DFT results

We ran PET-OMat-S (machine-learned potential) on TiMo2NiGe8 in Pm and found that its atomic volume is 16 Å³/atom. When the MnP-type iridium monosilicide (001) surface (9.5 Å slab) is calculated with revPBE, the near-Fermi-level density of states (DOS, window half-width ≈ 0.2 eV) is 0.534 states/eV per atom.